In_Si–Au_Si in silicon (Si) (spin state with total moment 1 μB for defect charge -1 and 0 μB for defect charge -2) was studied in r²SCAN (remark: one charge would lose its carrier to a band), where its configuration coordinate displacement ΔQ for the -1/-2 transition equals 2.22 amu^½ Å and its largest atom displacement on changing charge state, -1/-2 equals 0.11 Å.

The reaction O-H* + RuCp2 → O-Ru(C5H5)* + CpH (RuCp2 = bis(cyclopentadienyl)ruthenium) at a full inhibitor layer of butylphosphonic acid (bound by BuPO3H2 + OH* → PC4H10O3* + H2O; 0.7 per nm²) on methylated amorphous SiO2 with 2.8 Si-CH3/nm² and 1.4 OH/nm² (model of SiOCH) (surface cell area 1.45 nm², p = 10 Pa) was studied in transition-state theory on HSE06-D3(BJ)//r2SCAN+rVV10 (remark: not checked against measurements; one patch of a glass that a learned potential made; the slab may have a lower form; with estimated vibrations), where its log10(k/s⁻¹) from the adsorbed state at 250 °C equals -13.7.

Within ωB97X-D3(BJ), the gas-phase abstraction Pt(acac)2 + OH → Pt(CH3C(O)CHC(CH2)O)(acac) + H2O (acac: acetylacetonate) is found to have a Hirshfeld stockholder charge on the first product's platinum atom of 0.34 e, a newly formed O–H bond distance in product 2 of 0.96 Å, a Mayer bond order of the new O-H bond in the second product of 1.00 and a Hirshfeld atomic charge of O in the second reaction product of -0.33 e.

the reaction Ru(C2H5)Cp(CO)2* + H* → Ru(C2H5)(CO)2* + CpH* on Ru(10-15) was studied in RPBE//rev-vdW-DF2 (remark: this method puts whole depositions too far uphill), where its reaction energy with each species adsorbed separately equals -1.69 eV.

brookite TiO2:Si (4 Si_Ti in 8 f.u.) (single quasirandom atomic arrangement, relaxed to σij = 0) was studied in GGA-PBEsol (remark: the same calculation in r2SCAN+rVV10 missed its lab check; these methods wrongly put other TiO2 phases below rutile; the brookite cell's phonons weren't tested), where its energy relative to rutile equals -6.3 meV per formula unit.

A Ga atom (with a share of the trapped electrons; neighbours O at 1.87, 1.88 and 1.93 Å; nearest metal In at 2.95 Å; 3.69 Å from the defect) at interstitial H (charge -1; as a hydroxyl; nearest metals Ga at 2.2 Å, Ga at 2.5 Å, Ga at 2.7 Å, Zn at 2.8 Å and In at 3.0 Å) in InGaZnO4 in the amorphous phase was studied in HSE06 ΔSCF on r2SCAN geometries (remark: not checked against measurements; a learned potential made the glass; metals trap two of the electrons, and in HSE06 such forms are almost never as stable as charge +1; includes a lasting rearrangement of the glass; without the cell's charged background, about 0.2 eV higher per unit of positive charge), where its ΔBE(Ga 2p) relative to the Ga mean in the defect-free film equals -0.53 eV.

Within harmonic transition-state theory on r2SCAN+rVV10//rev-vdW-DF2, Si2Cl6 dissociation (Si2Cl6* → 2 SiCl3*) on the Si termination of IrSi(011) (b < a < c setting) (remark: the same calculation in rev-vdW-DF2 missed its lab check on barriers; only an estimate, as no saddle converged) is found to have a log10 of the forward rate constant in s⁻¹ at 200 °C of 3.8, a log10 of the forward rate constant in s⁻¹ at 300 °C of 5.3, a log10 of the forward rate constant in s⁻¹ at 400 °C of 6.4, a log10 of the backward rate constant in site⁻¹ s⁻¹ at 300 °C and unit coverages of -19.4 and a log10 of the reaction probability per gas-surface collision at 300 °C of -6.2.

Within HSE06 on r2SCAN geometries, N on C's site at the extrinsic stacking fault on (111) in silicon carbide (SiC) (F-43m) (net charge +1 e) (remark: not checked against measurements) is found to have a dopant segregation energy at the site closest to the fault plane, taken from the side of the polar fault with the lower dopant energy, negative values meaning segregation is favored of 0.156 eV and a dopant segregation energy at the most favorable site near the fault, taken from the side of the polar fault with the lower dopant energy, negative values meaning segregation is favored of 0.032 eV.

Rh(MeCp) adsorbed on Rh(111) was studied in r2SCAN+rVV10//rev-vdW-DF2 (remark: the same calculation in rev-vdW-DF2 missed its lab check; the slab's lower magnetic state isn't used), where its formation energy referenced to solid Rh and gas-phase CH4 and H2 equals 6.02 eV.

Within B3LYP-D4/C-PCM, the wet-chemical step in which aqueous OH⁻ breaks the Si-F bond on post-halogen-etch silicon (modeled as the cluster Si(SiH3)3-F) (no further explicit waters, etchant at 1 mol/L, associative path) (remark: this method missed its lab check; with so few waters the separated reactants lie too high, so the etchant seems too reactive) is found to have a free energy rise between the two structures that determine the ωB97M-V barrier (25 °C) of 16.3 kJ/mol.

the gas-phase dissociation TiCl2Br → TiCl2 + Br was studied in PBE0-D3(BJ)//ωB97X-D3(BJ) (remark: not checked against measurements), where its bond dissociation energy (BDE) at 0 K equals 3.81 eV.

Within r2SCAN with HSE06 band edges + a polaron self-interaction correction, the Be_Al defect in GaAl7N8 (Cm) (ordered-alloy cell, site 4b, N coordination number 4, mean interatomic distance to these N atoms 1.89 Å) (remark: the host's gap may be too narrow; this method missed its lab check) is found to have a (0/−1) charge transition level above the VBM of 1.21 eV and a (0/−1) charge transition level below the CBM of 4.02 eV.